{"compound": "RbLiAu2", "space_group": "P4/mmm", "method": "r²SCAN", "remark": "doubtful: it includes the strain energy of another functional's geometry", "formation energy [eV per atom]": -0.30}
{"compound": "TaAs", "space_group": "F-43m, No. 216", "method": "MACE-MPA-0 (machine-learned potential)", "formation energy [eV per atom]": 0.51}
{"compound": "NbSiCSn", "space_group": "Pmm2, No. 25", "method": "PBE", "formation energy [eV per atom]": 0.55}
{"compound": "Rb₃VF₇", "space_group": "P4/mbm, No. 127", "method": "PBE+U", "formation energy [eV per atom]": -3.12}
{"compound": "Ga3InSb4", "space_group": "R3m", "method": "PBEsol", "formation energy [eV per atom]": -0.09}
{"compound": "Hf₂CSi", "space_group": "Pmc2₁, No. 26", "method": "PBEsol", "formation energy [eV per atom]": -0.45}
{"compound": "B2 CoFe", "space_group": "Pm-3m, No. 221", "method": "LDA", "formation energy [eV per atom]": 0.01}
{"compound": "HfSi4C5", "space_group": "P3m1", "method": "PET-OMat-S (machine-learned potential)", "formation energy [eV per atom]": -0.13}
{"compound": "Dy₃CoGaS₇", "space_group": "P6₃, No. 173", "method": "PBE", "formation energy [eV per atom]": -1.76}
{"compound": "ScInO₃", "space_group": "R3c, No. 161", "method": "PBE", "formation energy [eV per atom]": -2.52}
{"compound": "Fe3Si", "space_group": "Pm-3m", "method": "PET-OMat-S (machine-learned potential)", "formation energy [eV per atom]": -0.26, "measured": "Fe3Si (Fm-3m): formation enthalpy = -93.8 kJ/mol (298 K)"}
{"compound": "YSc₃InN₅", "space_group": "R3m, No. 160", "method": "PBEsol", "formation energy [eV per atom]": -1.56}
{"compound": "HfZrO4", "space_group": "P21/m", "method": "RPBE", "remark": "doubtful: it includes the strain energy of another functional's geometry", "formation energy [eV per atom]": -3.23}
{"compound": "Ag2AuSn", "space_group": "Pm", "method": "PBEsol", "formation energy [eV per atom]": -0.08}
{"compound": "InGa₄AlAs₆", "space_group": "P3m1, No. 156", "method": "PET-OMat-S (machine-learned potential)", "formation energy [eV per atom]": -0.32}
{"compound": "In5As3Sb2", "space_group": "Imm2", "method": "SevenNet-0 (machine-learned potential)", "formation energy [eV per atom]": -0.18}